Simulation summary

W3Te2Se4 in P-6m2 | DFT-HSE06 | electronic part of the relative permittivity (εel) 11.9 | index of refraction 3.45 | birefringence 1.464 | below-bandgap Fresnel reflectance 0.303 | electronic polarisability 38.6 Å³ per formula unit
LiNiAsO4 in Pnma | r2SCAN+U and HSE06 | electronic part of the relative permittivity (εel) 3.28 | ε_ionic 4.50 | index of refraction 1.81 | birefringence 0.038 | below-bandgap Fresnel reflectance 0.083 | electronic polarisability 7.62 Å³ per formula unit
ordered MoTe1.5Se0.5 in P3m1, hole carriers | r2SCAN+SOC (remark: The undoped crystal's own electrons and holes change the coefficient by 10 μV/K or more up to 10¹⁸ per cm³ at 600 K and up to 10¹⁹ at 900 K, and the second set's often at heavier doping and lower temperature too. Those values, of which some even have their sign reversed, hang on the gap, and on giving electrons and holes the same relaxation time. r2SCAN usually makes a gap too narrow. HSE06 gives these bands a gap of 0.94 eV) | maximum S²σ/τ at 300 K 6.7 ×10¹⁰ W/(m K² s) | maximum S²σ/τ at 600 K 15 ×10¹⁰ W/(m K² s) | maximum S²σ/τ at 900 K 25 ×10¹⁰ W/(m K² s)
TbVO3 in Pnma | r2SCAN+U (remark: without LO-TO splitting) | top zone-centre optical mode 665 1/cm
Cs2KCo(CN)6 in P21/c | DFT-r2SCAN | centre of the most intense infrared absorption band 2173 1/cm | integrated molar absorption coefficient of the strongest IR band 360 km/mol | total IR intensity 1824 km/mol | highest longitudinal-optic (LO) polar mode frequency 2178 1/cm
Zn2Ge2AsP3 in C2 | DFT-r2SCAN | maximum e33 over all directions 0.12 C m⁻² | largest longitudinal piezoelectric charge coefficient 0.8 pC/N | maximum shear piezoelectric response d_shear 1.7 pC/N | absolute value of the hydrostatic piezoelectric modulus dh 0.4 pC/N | effective g33 along the optimum direction 7.3 mV m/N | highest thickness coupling coefficient k_t² 0.1 %
KHgAs in P63/mmc, hole carriers | r2SCAN+SOC (remark: The undoped crystal's own electrons and holes change the coefficient by 10 μV/K or more up to 10²⁰ per cm³ at 300 K, up to 10²⁰ at 600 K and up to 10²⁰ at 900 K, and the second set's often at heavier doping and lower temperature too. Those values, of which some even have their sign reversed, hang on the gap, and on giving electrons and holes the same relaxation time. r2SCAN usually makes a gap too narrow. HSE06 gives these bands a gap of 0.18 eV) | 900 K Seebeck coefficient when doped to 1e+18 carriers per cubic centimeter -74 uV/K | 900 K Seebeck coefficient when doped to 1e+19 carriers per cubic centimeter -65 uV/K | 900 K Seebeck coefficient when doped to 1e+20 carriers per cubic centimeter 39 uV/K | 900 K Seebeck coefficient when doped to 1e+21 carriers per cubic centimeter 77 uV/K
tetragonal Rb2TeI6 in P4/mnc | r2SCAN+rVV10 (remark: has imaginary modes) | largest imaginary phonon frequency -9 1/cm | high-frequency edge of the phonon DOS 178 1/cm | highest zone-center longitudinal optical phonon frequency 177 1/cm